Task: estimate the PET-OMat-S (machine-learned potential) result for cubic ZrO2 [Fm-3m].
Answer: G_VRH 104.5 GPa, isotropic Young's modulus in the Voigt–Reuss–Hill (VRH) scheme 273.1 GPa, elastic stiffness coefficient c11 519.0 GPa, elastic stiffness coefficient c12 93.88 GPa, elastic stiffness coefficient c44 62.12 GPa and Poisson's ratio (Voigt–Reuss–Hill average) 0.307
Experiment gives ZrO2 (Fm-3m) a Young's modulus of 200 GPa (cubic, ceramic, 293 K), a C11 of 410 GPa (cubic, single crystal), a C12 of 110 GPa (cubic, single crystal, Y2O3-stabilised, 4-20 wt% Y2O3), a C44 of 60 GPa (cubic, single crystal) and a Poisson's ratio of 0.32 (cubic, ceramic, cubic form). Experiment gives ZrO2 (monoclinic, P21/c) a shear modulus of 96.5 GPa.